crystal; symmetry; system; theory; result
Ge3Si8C; Cm; -4.5% uniaxial strain along [100], other dimensions held; GFN1-xTB (tight binding); "density of states within about 0.4 eV of the Fermi energy 0.117 states/eV per atom; total energy per atom referenced to zero strain 12.14 meV/atom; σ_uniaxial (tensile > 0) -4.060 GPa"
tetragonal GeSi5VW2; I4mm; -; DFT-PBE; ΔEf -0.31 eV atom⁻¹
hexagonal AgCo; P-6m2; -; DFT-r2SCAN; total magnetic moment per atom 0.93 μB per atom
monoclinic ordered Sn0.25Ge0.375Si0.375; Cm; -; DFT-PBEsol; ΔEf 0.06 eV atom⁻¹
Rb3Na2Br5; I4/mmm; -; DFT-PBE; "minimum optical phonon frequency ω_min at the Γ point (imaginary modes negative) -50.91 cm-1; average high-frequency dielectric constant 2.579"
C54 titanium disilicide; Fddd; (010)-plane biaxial strain: -2.4%, cell clamped out of plane; PET-MAD-S 1.6 (machine-learned potential); "total energy per atom referenced to zero strain 22.59 meV/atom; mean in-plane stress σ∥ (positive = tensile) -11.76 GPa"
cubic Ir2O7Pb2; Fd-3m; -1% isotropic strain within the (111) plane; PET-OMat-S+D3(BJ) (machine-learned potential); "total energy per atom referenced to zero strain 2.783 meV/atom; mean in-plane stress σ∥ (positive = tensile) -3.570 GPa"
monoclinic CdSe2Te2Zn3; Pm; -; DFT-r2SCAN; electron band mass 0.11 m₀